Simulation summary

Calculations on hexagonal AsBeRb in P-6m2 with r2SCAN meta-GGA (remark: doubtful) yield a hole effective mass (harmonic mean over directions) of 0.372 m0.
Calculations on orthorhombic MgO3Ti in Cmc21 with SCAN+rVV10 yield a hole effective mass (harmonic mean over directions) of 1.607 m0.